Computed values

amorphous InGaZnO4 (cooled at 3 K/ps), O atom (bonded to 2 In and 2 Ga at 1.92 to 2.25 Å), defect-free, quenched sample 1 / HSE06 on r2SCAN geometries (remark: such values missed their lab check; a learned potential made the glass) / C_Q (e²qQ/h) of ¹⁷O: -1.68 MHz